DFT results

r2SCAN+rVV10 predicts that the reaction O-H* + HfCl4 → O-HfCl3* + HCl at a full inhibitor layer of acetic acid (bound by AcOH + OH* → C2H3O2* + H2O; 3.8 per nm²), less one molecule per cell, on model Ru native oxide: disordered RuO2 overlayer on Ru(0001), 3.8 OH per nm² (1.57 nm² periodic slab model) (remark: not checked against measurements; from a constrained structure, not a true saddle; one patch of a glass that a learned potential made; the reference layer relaxed to a lower form; the true top may be higher) has a transition-state energy (relative to the separated reactants) of -1.14 eV, an activation barrier (from the adsorbed state) of 0.72 eV and a shift of the transition-state energy by the inhibitor (inhibited less uninhibited surface, each at its best site) of 0.21 eV. r2SCAN-D4//PBE0-D3(BJ) predicts that the gas-phase reaction CH2CHCHCCCH2 → CH2CCCHCCH + H2 (remark: not checked against measurements) has a reaction enthalpy at 298 K of 197.7 kJ/mol. r2SCAN+rVV10 predicts that a free-standing (112) slab of tetragonal (P42/nmc) ZrO2 with 8 cation layers (indices for (a, b, c) = (3.6, 3.6, 5.2) Å, 5 H2O(ads) per 37 Å² on each side) (remark: the same calculation in HSE06 missed its lab check; it may have no barrier to the lower form; some molecules are loosely bound and turn easily; sensitive to the arrangement of H; only metastable; the k-mesh can miss a band edge) has an ionisation energy (from the bulk band edge, mean of both faces) of 6.01 eV. scalar-relativistic r2SCAN predicts that the isolated neutral H–Hf diatomic system (lowest-energy spin-unrestricted solution found) (remark: spin-contaminated, so the true ground state's may differ) has a net number of unpaired spins (0.07 Å apart) of 3, a net number of unpaired spins (0.1 Å apart) of 3, a net number of unpaired spins (0.125 Å apart) of 3, a net number of unpaired spins (0.15 Å apart) of 3, a net number of unpaired spins (0.25 Å apart) of 3 and a net number of unpaired spins (0.3 Å apart) of 3. DD-RSH-CAM predicts that substitutional Mg on the Hf site in monoclinic HfZrO4 [#4] (alloy with ordered site occupancies) has a transition level above valence band (0/-2) of 2.13 eV and a transition level below conduction band (0/-2) of 4.61 eV. ωB97M-V/C-PCM//B3LYP-D4 gives Si–H bond scission by F⁻(aq) in the silicon model cluster SiH(SiH3)2–H (1 further explicit water, etchant at 1 mol/L, associative path) (remark: this method missed its lab check; with so few waters the separated reactants lie too high, so the etchant seems too reactive) a Gibbs energy barrier at 25 °C (largest rise from the reactants or any minimum reached first) of 88.8 kJ/mol and a log10 of the Eyring rate per bond in s⁻¹ (25 °C, 1 mol/L of etchant) of -2.8. DFT-HSE06 gives substitutional N_O in the a-HfO2-based stack between W(110) electrodes, O excess 6.2 nm⁻² (1.3 Å from the outermost electrode layer at interface 1, site with 1 Hf + 2 W nearest neighbours, areal density 8.8×10¹³ cm⁻²) (remark: one site in one model; only its sign was checked against measurements) a shift of the electron barrier (positive if the effective work function rises) of 0.01 eV. rev-vdW-DF2 predicts that Al(CH3)BrCl_ad → Al(CH3)Br_ad + Cl_ad on Al-terminated γ-TiAl (110) has a Al-Cl distance in the transition state (breaking bond) of 3.26 Å, a magnitude of the transition state's imaginary frequency (rigid slab) of 61 cm-1, a net Bader charge on the adsorbate in the transition state of -1.32 e and a zero-point correction to the forward barrier of -0.01 eV. r2SCAN on r2SCAN+rVV10 geometries gives one HCl molecule in amorphous SiO2 network (single-cell bottleneck in a ring containing 7 silicon and 7 oxygen atoms, center-to-nearest-atom distance 2.1 Å in the pristine glass, closest approach 2.06 Å between H and O) (remark: not checked against measurements; a learned potential made the glass) a barrier to permeation (highest point of the easiest path through the glass, relative to the free gas) of 1.34 eV and a barrier to diffusion (highest point of the easiest path through the glass, relative to the lowest site) of 1.50 eV. PBEsol (partly with r2SCAN force constants) + T-matrix and Boltzmann transport predicts that an interstitial Ni atom in wurtzite AlN (RTA at 300 K, q = +2, S = 2/2, n_def = 1×10²⁰ cm⁻³, without phonon–carrier scattering) (remark: the same calculation in r2SCAN missed its lab check on dopants that give free carriers; the defect's scattering is probably a little low; leaves out scattering by the defect's spin or reorientation) has a phonon frequency (below which 50% of the heat is carried) of 3.2 THz and a phonon mean free path (below which 50% of the heat is carried) of 380 nm. DFT-r2SCAN gives an O atom (bonded to 1 In and 2 Ga at 1.86 to 2.13 Å) in non-crystalline In-Ga oxide of metal composition In:Ga = 1:1 (quenched, defect-free, sample ID 3) (remark: such values missed their lab check; a learned potential made the glass) a quadrupole coupling C_Q of ¹⁷O of 5.28 MHz and a field-gradient asymmetry η of 0.25. PBEsol + Boltzmann transport with a constant mean free path gives LuCu2 [Imma] (r2SCAN structure, axes a < b < c) (remark: the same calculation in r2SCAN missed its lab check) an ordinary weak-field Hall coefficient at 295 K (negative if electron-like) (field along a) of -1.04 ×10⁻¹⁰ m³/C, an ordinary weak-field Hall coefficient at 295 K (negative if electron-like) (field along b) of 0.752 ×10⁻¹⁰ m³/C, an ordinary weak-field Hall coefficient at 295 K (negative if electron-like) (field along c) of 1.48 ×10⁻¹⁰ m³/C and an ordinary weak-field Hall coefficient at 295 K (negative if electron-like) (averaged over directions) of 0.399 ×10⁻¹⁰ m³/C. transition-state theory on PBE0-D3(BJ) gives the gas-phase reaction Ti(OtBu)4 + HF → TiF(OtBu)3 + tBuOH (remark: not checked against measurements; the reactants first form a complex; the barrier from the reactants' complex may be much higher) a log10 of the rate per molecule in s⁻¹ under 100 Pa of the co-reactant (200 °C) of 4.0, a log10 of the rate per molecule in s⁻¹ under 100 Pa of the co-reactant (300 °C) of 3.6 and a log10 of the rate per molecule in s⁻¹ under 100 Pa of the co-reactant (400 °C) of 3.4. RPBE//r2SCAN+rVV10 predicts that the etch step (*Ge)2(*GeH)GeH + H2(g) → (*Ge)2GeH2 + *GeH2 (H2 breaking the Ge-Ge dimer bond) on Ge(100)-(2×1):H with one H per dimer atom (lateral cell size: 1.28 nm²) (remark: not checked against measurements) has an adsorption energy before reaction (negative if bound) of 0.00 eV and a reaction energy (from the separated reactants to the product) of 0.27 eV. r2SCAN+rVV10 predicts that the etch step (*Si)(*SiH)2Si(OH) + H2O(g) + H2O(g) → (*Si)(*SiH)Si(OH)2 + *SiH2 + H2O(g) (H2O breaking the Si-Si chain bond, with a second H2O as the proton's relay) on H-terminated Si(110) (one H per surface Si atom) (lateral cell size: 1.25 nm²) has a zero-point correction to the activation barrier (from the adsorbed state) of -0.12 eV, a zero-point correction to the transition-state energy (relative to the separated reactants) of 0.07 eV, a zero-point correction to the co-adsorption energy of both molecules before reaction of 0.19 eV and a zero-point correction to the reaction energy (from the separated reactants to the separated products) of 0.05 eV. BEEF-vdW on rescaled rev-vdW-DF2 geometries gives Ru in place of one N atom 0.8 Å below the N-terminated ε-TaN(10-11) surface (structural relaxation displaces ruthenium from the site) (remark: the same calculation in rev-vdW-DF2 missed its lab check on pure metals) a substitution energy (Ru taken from solid Ru, N returned to gaseous NH3 minus 3/2 H2) of 1.68 eV and a segregation energy (from the like site 4.8 Å deep, negative if this site is favored) of -4.88 eV. r2SCAN+rVV10 predicts that polar orthorhombic (Pca21) Hf0.5Zr0.5O2 with La on 12.5% of the cation sites, Ge on 6.25% of the cation sites and compensating vacancies on 3.12% of the O sites (stress-free, one quasi-random Hf13Zr13La4Ge2O62 cell, lowest unconstrained path found for polarization reversal in 32 formula units) has a volume per cation site (at the transition state) of 34.61 Å³ and a computed band gap (at the transition state) of 4.0 eV. PBEsol ΔSCF on r2SCAN geometries predicts that substitutional Rh on the Ga site in monoclinic InGaZnO4 [#10] (Ga and Zn ordered in rows, charge +2, atom: Ga with 5 O at 1.86 to 2.42 Å, 3.2 Å from the defect) (remark: such values missed their lab check, which had only other elements) has a core-level Ga 2p binding-energy shift (relative to the perfect crystal) of 0.80 eV. PBE0-D3(BJ) gives the gas-phase reaction TiEt4 → TiEt3 + Et a bond dissociation enthalpy at 298 K of 240.2 kJ/mol and a reaction entropy at 298 K and 1 bar of 182 J/(mol K). ωB97X-D3(BJ) gives the reactant complex of the gas-phase reaction HfCpCl3 + C6H5OH → Hf(OC6H5)CpCl2 + HCl (singlet; second reactant: a molecular model of a phenolic hydroxyl; surface modeled: an oxidised carbon mask, or a resist) a Hf-Cl distance (bond that the reaction breaks) of 2.44 Å, a Hf-Cl Mayer bond order (bond that the reaction breaks) of 0.88, a H-O distance (bond that the reaction breaks) of 0.97 Å, a H-O Mayer bond order (bond that the reaction breaks) of 0.90, a Hf-O distance (bond that the reaction forms) of 2.40 Å and a Hf-O Mayer bond order (bond that the reaction forms) of 0.29. DFT-r2SCAN gives cubic RuAl [#221] (compressive loading in the [111] direction, uniaxial stress state) (remark: past the first instability in r2SCAN) a true compressive stress (at 12% compressive strain) of 71.3 GPa, a true compressive stress (at 14% compressive strain) of 90.4 GPa, a true compressive stress (at 16% compressive strain) of 111.7 GPa, a true compressive stress (at 18% compressive strain) of 135.3 GPa, a true compressive stress (at 20% compressive strain) of 162.2 GPa and a true compressive stress (at 22% compressive strain) of 193.8 GPa. r2SCAN+rVV10 predicts that tetrakis(dimethylamido)hafnium adsorbed on a full inhibitor layer of ethanol (bound by EtOH + OH* → C2H5O* + H2O; 5.9 per nm²), less one molecule per cell, on a-HfO2 (6.7 OH/nm²) (1.19 nm² periodic slab model) (remark: not checked against measurements; one patch of a glass that a learned potential made) has a molecular adsorption energy (negative if bound) of -0.84 eV. PBEsol + Boltzmann transport with a constant mean free path gives cubic Li2AgSn [#216] (geometry optimized at the r²SCAN level) (remark: not checked against measurements) a transverse orbital magnetoresistance Δρ/ρ (averaged over three axes, with field times mean free path at 100 T nm) of 0.65 %, a transverse orbital magnetoresistance Δρ/ρ (averaged over three axes, with field times mean free path at 1000 T nm) of 22 %, a longitudinal orbital magnetoresistance Δρ/ρ (averaged over three axes, with field times mean free path at 100 T nm) of 0.61 % and a longitudinal orbital magnetoresistance Δρ/ρ (averaged over three axes, with field times mean free path at 1000 T nm) of 18 %. rev-vdW-DF2//r2SCAN+rVV10 predicts that the reaction O-H* + Mo(NtBu)2(NMe2)2 → O-Mo(NtBu)(NHtBu)(NMe2)2* (Mo(NtBu)2(NMe2)2 = bis(tert-butylimido)bis(dimethylamido)molybdenum) on a-Al2O3 (7.2 OH/nm²) (2.22 nm² periodic slab model) (remark: not checked against measurements; one patch of a glass that a learned potential made; the product is barely a minimum; the slab has a lower form) has a reaction energy (from the separated reactants to the adsorbed products) of -1.35 eV. RPBE//rev-vdW-DF2 predicts that the reaction AlClI2* → AlClI* + I* on Al/Ir-terminated IrAl(110) (remark: this method puts whole depositions too far uphill) has a reaction energy (each species adsorbed separately) of -0.04 eV. DD-r2SCAN + one-dimensional multiphonon theory with HSE06 coupling predicts that substitutional As on the Si site in beta-Si3N4 [#176] (total spin moment of 0 μB in the +1 charge state and 1 μB in the 0 charge state) (remark: one charge is never the lowest (negative U); such values missed their lab check badly, and real capture can be far faster) has a direct multiphonon capture cross-section at 300 K (hole capture at charge 0) of 4.7e-24 cm². DD-r2SCAN gives a P-site vacancy in ZB InP (total spin moment of 1 μB in the +2 charge state and 0 μB in the +1 charge state) (remark: one charge is never the lowest (negative U); from an extrapolated curve; such values missed their lab check) a relaxation energy (charge +2, from the geometry of charge +1) of 0.62 eV. ωB97M-V gives the gas-phase reaction SiH3Cl → SiH2 + HCl a magnitude of the transition state's imaginary frequency of 753 cm-1, a Si-Cl distance in the transition state (breaking bond) of 2.524 Å, a Si-H distance in the transition state (breaking bond) of 1.761 Å and a Cl-H distance in the transition state (forming bond) of 1.448 Å. LAK on r2SCAN geometries gives an O atom (bonded to 2 In, 1 Ga and 1 Zn at 1.94 to 2.24 Å) in amorphous indium gallium zinc oxide with an atomic ratio of In:Ga:Zn = 2:1:3 (quenched, defect-free, sample ID 2) (remark: such values missed their lab check; a learned potential made the glass) a quadrupole coupling C_Q of ¹⁷O of 2.47 MHz. r2SCAN-D4//ωB97X-D3(BJ) predicts that gaseous CHFCl2 (name: dichlorofluoromethane) has an adiabatic ionization energy of 11.00 eV. HISS predicts that an O vacancy occupied by a single H atom in amorphous In-Ga-Zn-O (In:Ga:Zn = 1:1:2) (EF − E_CBM = 0, vs. ½O2 and ½H2) (remark: a learned potential made the glass; not checked against measurements; some of its traps are shallow in r2SCAN, and may ionise in a larger cell) has a standard deviation over sites of the formation energy (charge -1) of 0.59 eV. rev-vdW-DF2 predicts that the reaction Co(CH3NC(CH3)NCH2)* → Co* + CH3NC(CH3)NCH2* on Co(0001) (remark: this method puts whole depositions too far uphill) has a reaction energy (each species adsorbed separately) of 0.27 eV.